Task: estimate the r2SCAN0 result for LiNbO3-type ZnGeO3 (R3c, No. 161).
Answer: computed largest Eg near the Fermi energy 4.919 eV and computed HOMO-LUMO gap 4.919 eV

Task: estimate the MGGAC result for a neutral osmium-on-lithium antisite defect (6-fold site) in rhombohedral Li4OsH6 (R-3c, No. 167) (periodic cell with 44 atoms).
Answer: computed largest Eg near the Fermi energy 1.544 eV and computed HOMO-LUMO gap 0.000 eV

Q: What does PET-OMAD-S (machine-learned potential) give for Pb3Hg3SeTeS4 (Cm)?
A: The shear sound speed (polycrystalline) is 1.004 km/s and the Debye temperature ΘD from the average sound velocity is 110.8 K.

Task: estimate the MACE-MPA-0 (machine-learned potential) result for monoclinic Ta3NbNi2Si4 (Cm, No. 8).
Answer: shear sound speed (polycrystalline) 3.601 km/s and Debye temperature ΘD from the average sound velocity 494.0 K

Q: What does r2SCAN give for RbH2OF (Pnma)?
A: The computed largest Eg near the Fermi energy is 6.306 eV and the computed HOMO-LUMO gap is 6.306 eV.

Task: estimate the HSE06 result for orthorhombic YSc2N3 (Cmcm, No. 63).
Answer: computed largest Eg near the Fermi energy 1.538 eV and computed HOMO-LUMO gap 1.538 eV

Q: What does optB88-vdW give for a neutral tantalum-on-hafnium antisite defect (next to 6 S) in trigonal Hf2TaS4Se2 (P3m1, No. 156) (periodic cell with 36 atoms)?
A: The electronic density of states near the Fermi level (within about 0.4 eV) is 0.340 states/eV per atom.

Task: estimate the LDA result for the (110) surface of MoNiCu2 (P4mm) (3.7 Å film).
Answer: workfunction 4.88 eV

Task: estimate the HSEsol+SOC result for cabriite (Pd2CuSn).
Answer: atomic volume 15.0 Å3/atom

Q: What does PBEsol give for ZrRuIn (Cmcm)?
A: The bulk modulus K is 124 GPa.

Q: What does r2SCAN+SOC give for orthorhombic RhPt2B (Pmmn, No. 59)?
A: The electronic density of states near the Fermi level (within about 0.2 eV) is 0.622 states/eV per atom.

Q: What does HSE06 give for Sn substituting for Ga (4-fold site) in Ga2Al4N3P3 (P3m1) (1 in 8) (remark: doubtful)?
A: The substitution energy is 2.22 eV.

Q: What does HSE06 give for indium at the boron position (site 3 of 4) in orthorhombic YMoB4 (Pbam, No. 55) (on 1 of 32 sublattice sites)?
A: The computed HOMO-LUMO gap is 0.000 eV.

Task: estimate the PBEsol result for a neutral tungsten-site vacancy in triclinic Ta2WCN2 (P1, No. 1) (relative to the pure elements, supercell of 36 atoms).
Answer: formation enthalpy 4.03 eV

Task: estimate the PBEsol result for CoCuInBi (Pmc21).
Answer: length of lattice vector a 3.984 angstrom, b 5.483 angstrom, c 6.441 angstrom, theoretical density 10.54 g/cm^3, ⟨dNN⟩ 2.591 angstrom and shortest interatomic contact 2.514 angstrom

Task: estimate the r2SCAN+D3(BJ) result for trigonal Cd5InHg2Zn4S12 (P3m1, No. 156) (pair in the far arrangement) (remark: doubtful: it includes the strain energy of another functional's geometry).
Answer: pairwise interaction energy ΔE_int (positive = repulsive) 0.047 eV

Q: What does HSE06 give for tetragonal MnFe8 (I4/mmm, No. 139) (remark: doubtful: it includes the strain energy of another functional's geometry)?
A: The E_f is 0.27 eV per atom.

Q: What does r2SCAN give for orthorhombic Cr3Pt3Au2 (Cmmm, No. 65) (remark: not the ground state)?
A: The atomic volume is 15.6 Å3/atom.

Task: estimate the r2SCAN result for palladium at the platinum position (site 2 of 2) in orthorhombic Pt2Al (Pnma, No. 62) (x_Pd = 6.25%).
Answer: electronic density of states near the Fermi level (within about 0.4 eV) 0.338 states/eV per atom

Q: What does r2SCAN give for tetragonal ScAlGe(100) surface (P4/nmm, No. 129) (7.7-Å-thick slab)?
A: The E_surf is 1.22 J/m^2.

Task: estimate the PBEsol result for rhombohedral Pd3AuBi2Sb6(0001) surface (R-3, No. 148) (3.7-Å-thick slab).
Answer: electronic density of states near the Fermi level (within about 0.2 eV) 0.402 states/eV per atom

Task: estimate the PBEsol result for rhombohedral Y2NiZnO6(11-20) surface (R-3, No. 148) (5.4-Å-thick slab).
Answer: electron affinity (EA) 5.77 eV

Q: What does HSE06 give for a neutral potassium-on-rubidium antisite defect in tetragonal Rb2KNbO4 (I-42m, No. 121) (relative to the pure elements, supercell of 40 atoms) (remark: doubtful: it includes the strain energy of another functional's geometry)?
A: The formation enthalpy is -0.14 eV.

Q: What does r2SCAN give for orthorhombic LaAu2(110) surface (Imma, No. 74) (5.9-Å-thick slab)?
A: The workfunction is 3.43 eV.

Task: estimate the MS1 result for a neutral mercury-site vacancy in tetragonal Sn2HgS3 (I4/mmm, No. 139) (relative to the pure elements, supercell of 30 atoms) (remark: doubtful: it includes the strain energy of another functional's geometry).
Answer: formation enthalpy -0.45 eV

Q: What does PBEsol+DMFT give for trigonal RuCo2Ni (P3m1, No. 156)?
A: The largest local d moment surviving at long times in the paramagnet is 0.881 μ_B and the largest equal-time local magnetic moment of any d shell is 1.662 μ_B.

Q: What does TM give for tin at the magnesium position in tetragonal Sr2MgAg (P4/mmm, No. 123) (on 1 of 8 sublattice sites)?
A: The electronic density of states near the Fermi level (within about 0.4 eV) is 0.783 states/eV per atom.

Q: What does MGGAC give for the (001) surface of Au2GeSb (Pmmn) (14.8 Å film) (remark: doubtful)?
A: The workfunction is 4.95 eV.

Q: What does PET-OMat-S (machine-learned potential) give for monoclinic Hf2NbVN4 (Cm, No. 8)?
A: The atomic volume is 11.0 Å3/atom.

Q: What does r2SCAN give for a neutral titanium interstitial in monoclinic Ti8N3O (C2/m, No. 12) (periodic cell with 36 atoms)?
A: The electronic density of states near the Fermi level (within about 0.4 eV) is 0.620 states/eV per atom.

Task: estimate the TM result for a neutral tin-site vacancy (site 2 of 2) in orthorhombic BaSn2O3 (Pca2_1, No. 29) (relative to the pure elements, supercell of 24 atoms) (remark: doubtful: it includes the strain energy of another functional's geometry).
Answer: formation enthalpy 2.49 eV

Q: What does PET-OMAD-S (machine-learned potential) give for tetragonal SrZn2Al2 (I4/mmm, No. 139) (remark: without LO-TO splitting)?
A: The highest-frequency Γ mode without LO–TO splitting is 255 cm⁻¹.